First-principles data

an adlayer of NO on Si-terminated TaSi2(10-12), 1.53 nm² cell by RPBE//rev-vdW-DF2 (remark: not checked against measurements; the surface itself rearranges; at best metastable in rev-vdW-DF2; the program warned about an electronic state) => coverage-averaged adsorption energy at 9.8/nm², per adsorbate, negative when stable -1.30 eV
adsorbed layer of C6H6 on Al-terminated Al3Ti(110), surface cell area 1.4 nm² by rev-vdW-DF2 (remark: not checked against measurements) => coverage-averaged adsorption energy at 0.7/nm², per adsorbate, negative when stable -0.51 eV, coverage-averaged adsorption energy at 1.4/nm², per adsorbate, negative when stable -0.51 eV, coverage-averaged adsorption energy at 2.1/nm², per adsorbate, negative when stable -0.50 eV
NO-covered Si-terminated TiSi(210) surface (cell axes b < c < a), surface cell area 0.97 nm² by optB88-vdW//rev-vdW-DF2 (remark: not checked against measurements; the surface itself rearranges; a forced packing, past saturation) => coverage-averaged adsorption energy at 13.3/nm², per adsorbate, negative when stable -1.84 eV
NO adlayer on the Mo/Si-terminated (110) surface of tetragonal MoSi2, surface cell area 1.25 nm² by RPBE//rev-vdW-DF2 (remark: not checked against measurements; the surface itself rearranges) => coverage-averaged adsorption energy at 12.0/nm², per adsorbate, negative when stable -0.99 eV
adsorbed layer of N(CH3)3 on Al-terminated Al3Ta(110), surface cell area 1.4 nm² by RPBE//rev-vdW-DF2 (remark: not checked against measurements) => coverage-averaged adsorption energy at 0.7/nm², per adsorbate, negative when stable -0.29 eV, coverage-averaged adsorption energy at 1.4/nm², per adsorbate, negative when stable -0.22 eV, coverage-averaged adsorption energy at 2.2/nm², per adsorbate, negative when stable -0.13 eV, coverage-averaged adsorption energy at 2.9/nm², per adsorbate, negative when stable 0.13 eV
PF3-covered Si-terminated MnP-type RhSi(011) (cell setting b < a < c), surface cell area 1.58 nm² by RPBE//rev-vdW-DF2 (remark: not checked against measurements) => coverage-averaged adsorption energy at 4.4/nm², per adsorbate, negative when stable -0.35 eV, coverage-averaged adsorption energy at 5.1/nm², per adsorbate, negative when stable -0.27 eV
Si/Ti-terminated (131) surface of C54-type TiSi2 with an adsorbed C6H6 layer (lattice constants a < b < c), surface cell area 1.11 nm² by RPBE//rev-vdW-DF2 (remark: not checked against measurements) => coverage-averaged adsorption energy at 0.9/nm², per adsorbate, negative when stable -0.10 eV, coverage-averaged adsorption energy at 1.8/nm², per adsorbate, negative when stable 0.08 eV, coverage-averaged adsorption energy at 2.7/nm², per adsorbate, negative when stable 0.07 eV
Ru(10-15) carrying a 1,3-cyclohexadiene adlayer, 1.69 nm² cell, chd: 1,3-cyclohexadiene by optB88-vdW//rev-vdW-DF2 (remark: not checked against measurements) => coverage-averaged adsorption energy at 0.6/nm², per adsorbate, negative when stable -2.97 eV, coverage-averaged adsorption energy at 1.2/nm², per adsorbate, negative when stable -2.90 eV, coverage-averaged adsorption energy at 1.8/nm², per adsorbate, negative when stable -2.81 eV, coverage-averaged adsorption energy at 2.4/nm², per adsorbate, negative when stable -2.67 eV, coverage-averaged adsorption energy at 3.0/nm², per adsorbate, negative when stable -2.18 eV
NH3 adsorbed on Rh(111), surface cell area 1.01 nm² by r²SCAN+rVV10//rev-vdW-DF2 (remark: at best metastable in rev-vdW-DF2; the slab's lower magnetic state isn't used) => coverage-averaged adsorption energy at 7.9/nm², per adsorbate, negative when stable -0.64 eV
(112) facet of tetragonal WSi2, Si-terminated, with adsorbed C6H6, surface cell area 1.66 nm² by optB88-vdW//rev-vdW-DF2 (remark: not checked against measurements; at best metastable in rev-vdW-DF2; a forced packing, past saturation) => coverage-averaged adsorption energy at 4.8/nm², per adsorbate, negative when stable 0.86 eV
an adlayer of CO on Mo(110), 1.12 nm² cell by RPBE//rev-vdW-DF2 (remark: a forced packing, past saturation; lies above a mixture of thinner and denser layers in rev-vdW-DF2) => coverage-averaged adsorption energy at 15.2/nm², per adsorbate, negative when stable -0.74 eV
NO adsorbed on Al/Co-terminated CoAl(110), surface cell area 0.91 nm² by r²SCAN+rVV10//rev-vdW-DF2 (remark: not checked against measurements; lies above a mixture of thinner and denser layers in rev-vdW-DF2; the slab's lower magnetic state isn't used) => coverage-averaged adsorption energy at 16.5/nm², per adsorbate, negative when stable -1.56 eV